| formula | system | functional | remark | result |
|---|---|---|---|---|
| amorphous InGaZnO$_4$ slab, bare before O was replaced by 2 Cl at 0.9 per nm² | recoil ejection of ZnCl from the surface, single trajectory, E$_{recoil}$ = 12.04 eV, ZnCl with its bridging ligands kicked collectively along the outward normal, 2 Zn–O + 1 Zn–Cl + 1 Cl–Zn bonds to the surface, Zn depth 1.37 Å below the top atom, cell area 1.16 nm², 0 K | r2SCAN molecular dynamics | a learned potential made the glass | maximum atomic displacement in the slab as the ZnCl clears the surface 0.93 Å |
| rearranged form of amorphous Si3N4 with NH2 and NH, then modified (added HF: 5.2 per nm²) | recoil ejection of SiF(NH2)2 from the surface, kick along the outward normal to the group SiF(NH2)2 as a whole, which has 1 Si-N bond to the surface and whose Si lies 1.87 Å below the highest atom, 1.16 nm² cell at 0 K, one trajectory after a recoil of 11.61 eV | r2SCAN molecular dynamics | a learned potential made the glass | maximum atomic displacement in the slab as the SiF(NH$_2$)$_2$ clears the surface 1.81 Å |